According to PBEsol, MgCu2-type HfMo2 (remark: not checked against measurements) has a product ρλ of resistivity and mean free path (constant mean free path) of 11.5 ×10⁻¹⁶ Ω m².
According to HSE06, ZrCo3B2 [R-3m] (r2SCAN structure) has a product ρλ of resistivity and mean free path (constant mean free path, along a) of 32.6 ×10⁻¹⁶ Ω m², a product ρλ of resistivity and mean free path (constant mean free path, along c) of 9.06 ×10⁻¹⁶ Ω m² and a product ρλ of resistivity and mean free path (constant mean free path, from the conductivity's mean over directions) of 17.5 ×10⁻¹⁶ Ω m².
According to r2SCAN + SOC, insizwaite (platinum dibismuthide) (r2SCAN-relaxed structure) (remark: without dispersion, so weakly bound layers or chains may lie too far apart) has a product ρλ of resistivity and mean free path (constant mean free path) of 58.3 ×10⁻¹⁶ Ω m².
At the r²SCAN level, aluminium diboride (AlB2) [No. 191] (remark: not checked against measurements) shows a product ρλ of resistivity and mean free path (constant mean free path, along a) of 11.2 ×10⁻¹⁶ Ω m², a product ρλ of resistivity and mean free path (constant mean free path, along c) of 6.73 ×10⁻¹⁶ Ω m² and a product ρλ of resistivity and mean free path (constant mean free path, averaged over directions) of 9.16 ×10⁻¹⁶ Ω m².
At the PBEsol level, Pt2CdZn [No. 123] (r2SCAN-relaxed structure) shows a product ρλ of resistivity and mean free path (constant mean free path, along a) of 13.1 ×10⁻¹⁶ Ω m², a product ρλ of resistivity and mean free path (constant mean free path, along c) of 9.56 ×10⁻¹⁶ Ω m² and a product ρλ of resistivity and mean free path (constant mean free path, from the conductivity's mean over directions) of 11.6 ×10⁻¹⁶ Ω m².
At the r²SCAN level, LuB2C [Pbam] (r2SCAN structure, axes c < a < b) shows a product ρλ of resistivity and mean free path (constant mean free path, along a) of 19.7 ×10⁻¹⁶ Ω m², a product ρλ of resistivity and mean free path (constant mean free path, along b) of 27.8 ×10⁻¹⁶ Ω m², a product ρλ of resistivity and mean free path (constant mean free path, along c) of 12.8 ×10⁻¹⁶ Ω m² and a product ρλ of resistivity and mean free path (constant mean free path, from the conductivity's mean over directions) of 18.2 ×10⁻¹⁶ Ω m².
According to HSE06, SrGa2 [P6/mmm] (r2SCAN structure) has a product ρλ of resistivity and mean free path (constant mean free path, along a) of 17.5 ×10⁻¹⁶ Ω m², a product ρλ of resistivity and mean free path (constant mean free path, along c) of 39.3 ×10⁻¹⁶ Ω m² and a product ρλ of resistivity and mean free path (constant mean free path, from the conductivity's mean over directions) of 21.4 ×10⁻¹⁶ Ω m².
At the r2SCAN + SOC level, ScOs2 [No. 194] (remark: not checked against measurements) shows a product ρλ of resistivity and mean free path (constant mean free path, along a) of 19.5 ×10⁻¹⁶ Ω m², a product ρλ of resistivity and mean free path (constant mean free path, along c) of 7.08 ×10⁻¹⁶ Ω m² and a product ρλ of resistivity and mean free path (constant mean free path, averaged over directions) of 12.3 ×10⁻¹⁶ Ω m².
According to HSE06, C14 WBe2 [P63/mmc] (r2SCAN structure) has a product ρλ of resistivity and mean free path (constant mean free path, along a) of 24.1 ×10⁻¹⁶ Ω m², a product ρλ of resistivity and mean free path (constant mean free path, along c) of 14.9 ×10⁻¹⁶ Ω m² and a product ρλ of resistivity and mean free path (constant mean free path, from the conductivity's mean over directions) of 20.0 ×10⁻¹⁶ Ω m².
At the r²SCAN level, PdAsS [No. 198] (r2SCAN-relaxed structure) shows a product ρλ of resistivity and mean free path (constant mean free path) of 21.4 ×10⁻¹⁶ Ω m².
According to HSE06, Mo3Ni2N [P4132] (r2SCAN structure) has a product ρλ of resistivity and mean free path (constant mean free path) of 42.6 ×10⁻¹⁶ Ω m².
According to LAK, C49 zirconium disilicide (remark: not checked against measurements) has a product ρλ of resistivity and mean free path (constant mean free path, along a) of 22.1 ×10⁻¹⁶ Ω m², a product ρλ of resistivity and mean free path (constant mean free path, along b) of 42.5 ×10⁻¹⁶ Ω m², a product ρλ of resistivity and mean free path (constant mean free path, along c) of 18.2 ×10⁻¹⁶ Ω m² and a product ρλ of resistivity and mean free path (constant mean free path, averaged over directions) of 24.2 ×10⁻¹⁶ Ω m².
According to r2SCAN + SOC, SrAu2 [Imma] (r2SCAN structure, axes a < b < c) has a product ρλ of resistivity and mean free path (constant mean free path, along a) of 16.3 ×10⁻¹⁶ Ω m², a product ρλ of resistivity and mean free path (constant mean free path, along b) of 28.2 ×10⁻¹⁶ Ω m², a product ρλ of resistivity and mean free path (constant mean free path, along c) of 18.1 ×10⁻¹⁶ Ω m² and a product ρλ of resistivity and mean free path (constant mean free path, from the conductivity's mean over directions) of 19.7 ×10⁻¹⁶ Ω m².
According to r2SCAN + SOC, SrPd2Bi2 [No. 11] (r²SCAN meta-GGA geometry, axes labelled c, a, b from longest to shortest) (remark: without dispersion, so weakly bound layers or chains may lie too far apart) has a product ρλ of resistivity and mean free path (constant mean free path, from the conductivity's mean over directions) of 23.3 ×10⁻¹⁶ Ω m².
According to PBEsol, La3Nb2N6 [No. 139] (r2SCAN-relaxed structure) has a product ρλ of resistivity and mean free path (constant mean free path, along a) of 24.2 ×10⁻¹⁶ Ω m², a product ρλ of resistivity and mean free path (constant mean free path, along c) of 293 ×10⁻¹⁶ Ω m² and a product ρλ of resistivity and mean free path (constant mean free path, from the conductivity's mean over directions) of 34.9 ×10⁻¹⁶ Ω m².
According to LAK, Sr5Sn3 [No. 140] (r2SCAN-relaxed structure) (remark: the structure isn't fully relaxed; its Fermi surface is small, so slight doping could change this greatly) has a product ρλ of resistivity and mean free path (constant mean free path, along a) of 299 ×10⁻¹⁶ Ω m², a product ρλ of resistivity and mean free path (constant mean free path, along c) of 504 ×10⁻¹⁶ Ω m² and a product ρλ of resistivity and mean free path (constant mean free path, from the conductivity's mean over directions) of 346 ×10⁻¹⁶ Ω m².
At the r2SCAN + SOC level, Sc3Rh5B2 [No. 127] (r2SCAN-relaxed structure) shows a product ρλ of resistivity and mean free path (constant mean free path, along a) of 29.8 ×10⁻¹⁶ Ω m², a product ρλ of resistivity and mean free path (constant mean free path, along c) of 10.2 ×10⁻¹⁶ Ω m² and a product ρλ of resistivity and mean free path (constant mean free path, from the conductivity's mean over directions) of 18.1 ×10⁻¹⁶ Ω m².
According to PBEsol, CsCl-type AgZn (remark: not checked against measurements) has a product ρλ of resistivity and mean free path (constant mean free path) of 8.02 ×10⁻¹⁶ Ω m².
According to r2SCAN + SOC, δ-AuSn (r2SCAN-relaxed structure) has a product ρλ of resistivity and mean free path (constant mean free path, along a) of 10.8 ×10⁻¹⁶ Ω m², a product ρλ of resistivity and mean free path (constant mean free path, along c) of 13.2 ×10⁻¹⁶ Ω m² and a product ρλ of resistivity and mean free path (constant mean free path, from the conductivity's mean over directions) of 11.5 ×10⁻¹⁶ Ω m².
At the PBEsol level, Pd8In2Se [No. 123] (r2SCAN-relaxed structure) shows a product ρλ of resistivity and mean free path (constant mean free path, along a) of 27.9 ×10⁻¹⁶ Ω m², a product ρλ of resistivity and mean free path (constant mean free path, along c) of 40.9 ×10⁻¹⁶ Ω m² and a product ρλ of resistivity and mean free path (constant mean free path, from the conductivity's mean over directions) of 31.2 ×10⁻¹⁶ Ω m².
According to LAK, YNiIn2 [No. 63] (r2SCAN-optimized geometry with lattice parameters a < c < b) has a product ρλ of resistivity and mean free path (constant mean free path, along a) of 14.3 ×10⁻¹⁶ Ω m², a product ρλ of resistivity and mean free path (constant mean free path, along b) of 21.9 ×10⁻¹⁶ Ω m², a product ρλ of resistivity and mean free path (constant mean free path, along c) of 25.0 ×10⁻¹⁶ Ω m² and a product ρλ of resistivity and mean free path (constant mean free path, from the conductivity's mean over directions) of 19.3 ×10⁻¹⁶ Ω m².
At the LAK level, Li2PdIn [No. 216] (r2SCAN-relaxed structure) shows a product ρλ of resistivity and mean free path (constant mean free path) of 8.93 ×10⁻¹⁶ Ω m².
According to r²SCAN, LaNi2Si2 [No. 139] (r2SCAN-relaxed structure) has a product ρλ of resistivity and mean free path (constant mean free path, along a) of 12.1 ×10⁻¹⁶ Ω m², a product ρλ of resistivity and mean free path (constant mean free path, along c) of 10.3 ×10⁻¹⁶ Ω m² and a product ρλ of resistivity and mean free path (constant mean free path, from the conductivity's mean over directions) of 11.4 ×10⁻¹⁶ Ω m².
At the TASK level, TiAl3-type HfGa3 (remark: not checked against measurements) shows a product ρλ of resistivity and mean free path (constant mean free path, along a) of 14.5 ×10⁻¹⁶ Ω m², a product ρλ of resistivity and mean free path (constant mean free path, along c) of 16.1 ×10⁻¹⁶ Ω m² and a product ρλ of resistivity and mean free path (constant mean free path, averaged over directions) of 15.0 ×10⁻¹⁶ Ω m².
At the PBEsol level, Nb3Au2 [No. 139] (r2SCAN-relaxed structure) shows a product ρλ of resistivity and mean free path (constant mean free path, along a) of 10.5 ×10⁻¹⁶ Ω m², a product ρλ of resistivity and mean free path (constant mean free path, along c) of 16.8 ×10⁻¹⁶ Ω m² and a product ρλ of resistivity and mean free path (constant mean free path, from the conductivity's mean over directions) of 12.0 ×10⁻¹⁶ Ω m².
At the LAK level, LuAgSn [P63mc] (r2SCAN structure) shows a product ρλ of resistivity and mean free path (constant mean free path, along a) of 49.2 ×10⁻¹⁶ Ω m², a product ρλ of resistivity and mean free path (constant mean free path, along c) of 109 ×10⁻¹⁶ Ω m² and a product ρλ of resistivity and mean free path (constant mean free path, from the conductivity's mean over directions) of 60.1 ×10⁻¹⁶ Ω m².
At the r2SCAN + SOC level, NbIr [No. 51] (remark: not checked against measurements; the phonons aren't converged; the lattice has imaginary phonons at 295 K in one or more functionals) shows a product ρλ of resistivity and mean free path (constant mean free path, along a) of 12.2 ×10⁻¹⁶ Ω m², a product ρλ of resistivity and mean free path (constant mean free path, along b) of 6.68 ×10⁻¹⁶ Ω m², a product ρλ of resistivity and mean free path (constant mean free path, along c) of 8.87 ×10⁻¹⁶ Ω m² and a product ρλ of resistivity and mean free path (constant mean free path, averaged over directions) of 8.70 ×10⁻¹⁶ Ω m².
According to r²SCAN, CaNi2Si2 [No. 139] (remark: not checked against measurements) has a product ρλ of resistivity and mean free path (constant mean free path, along a) of 8.73 ×10⁻¹⁶ Ω m², a product ρλ of resistivity and mean free path (constant mean free path, along c) of 11.3 ×10⁻¹⁶ Ω m² and a product ρλ of resistivity and mean free path (constant mean free path, averaged over directions) of 9.45 ×10⁻¹⁶ Ω m².
According to r2SCAN + SOC, LaRhIn [No. 189] (r2SCAN-relaxed structure) has a product ρλ of resistivity and mean free path (constant mean free path, along a) of 23.7 ×10⁻¹⁶ Ω m², a product ρλ of resistivity and mean free path (constant mean free path, along c) of 12.2 ×10⁻¹⁶ Ω m² and a product ρλ of resistivity and mean free path (constant mean free path, from the conductivity's mean over directions) of 18.1 ×10⁻¹⁶ Ω m².
At the HSE06 level, SrCd2Ga2 [I4/mmm] (r2SCAN structure) shows a product ρλ of resistivity and mean free path (constant mean free path, along a) of 17.4 ×10⁻¹⁶ Ω m², a product ρλ of resistivity and mean free path (constant mean free path, along c) of 11.3 ×10⁻¹⁶ Ω m² and a product ρλ of resistivity and mean free path (constant mean free path, from the conductivity's mean over directions) of 14.7 ×10⁻¹⁶ Ω m².
According to LAK, CuAuSn [I4/mmm] (r2SCAN structure) has a product ρλ of resistivity and mean free path (constant mean free path, along a) of 9.46 ×10⁻¹⁶ Ω m², a product ρλ of resistivity and mean free path (constant mean free path, along c) of 16.8 ×10⁻¹⁶ Ω m² and a product ρλ of resistivity and mean free path (constant mean free path, from the conductivity's mean over directions) of 11.1 ×10⁻¹⁶ Ω m².
At the r²SCAN level, LaRh3Si2 [No. 74] (r2SCAN-optimized geometry with lattice parameters c < a < b) shows a product ρλ of resistivity and mean free path (constant mean free path, along a) of 27.3 ×10⁻¹⁶ Ω m², a product ρλ of resistivity and mean free path (constant mean free path, along b) of 44.6 ×10⁻¹⁶ Ω m², a product ρλ of resistivity and mean free path (constant mean free path, along c) of 59.9 ×10⁻¹⁶ Ω m² and a product ρλ of resistivity and mean free path (constant mean free path, from the conductivity's mean over directions) of 39.6 ×10⁻¹⁶ Ω m².